First-principles data

Task: estimate the hybrid DFT (HSE06) result for Ge3C [Imm2].
Answer: theoretical E_gap 0.00 eV

Q: What does DFT (r2SCAN) give for MgZr2Pt(110) [P4mm, no. 99] (7.0-Å-thick slab)?
A: The theoretical E_gap is 0.00 eV.

Task: estimate the r²SCAN+rVV10 result for VWPd4(101) [P4/mmm, no. 123] (10.6-Å-thick slab).
Answer: theoretical E_gap 0.00 eV

Q: What does HISS give for V4N3(100) [I4/mmm, no. 139] (8.1-Å-thick slab)?
A: The theoretical E_gap is 0.00 eV.

Q: What does hybrid DFT (HSE06) give for MgYAu4Zn2(11-20) [R-3m, no. 166] (6.7-Å-thick slab)?
A: The theoretical E_gap is 0.00 eV.

Task: estimate the DFT (PBEsol) result for a (10-10) film of Mg3Sc3Pd2Au (about 12 Å thick (on the ordered crystal's own axes)).
Answer: theoretical E_gap 0.00 eV

Q: What does PBEsol+DMFT give for Ru3Al2B2(100) [Cmmm, no. 65] (7.6-Å-thick slab)?
A: The theoretical E_gap is 0.00 eV.

Task: estimate the hybrid DFT (HSE06) result for CrCu8 [I4/mmm, no. 139].
Answer: theoretical E_gap 0.00 eV

Q: What does DFT (PBEsol) give for the (001) surface of Ni4Au3 [I4/mmm] (12.1 Å film)?
A: The theoretical E_gap is 0.00 eV.

Task: estimate the HISS result for the (010) surface of HgZn3STe3 [Amm2] (21.2 Å film).
Answer: theoretical E_gap 1.28 eV

Task: estimate the DFT-LDA result for a nanosheet of PbZnSeTe [P3m1, no. 156] (3 monolayers).
Answer: theoretical E_gap 0.43 eV

Task: estimate the DFT (r2SCAN) result for Zr2Ir6B(111) [Fm-3m, no. 225] (4.6-Å-thick slab).
Answer: theoretical E_gap 0.00 eV